AlP (space group P4_2/mnm), [001] axis strained uniaxially by +1.5%; TASK; computed band gap: 2.66 eV [observed: unstrained AlP (phase not stated): band gap = 2.5 eV (rounded value)]
WMo2O8 (space group P-3m1); hybrid DFT (HSE06); density of states within about 0.4 eV of the Fermi energy: 0.215 states/eV per atom